rSCAN run on TaNb3Ni4Ga4 (space group P-43m) (remark: doubtful: it includes the strain energy of another functional's geometry) finished: E_mix (ref. TaNiGa and NbNiGa, both F-43m) = -0.206 meV atom⁻¹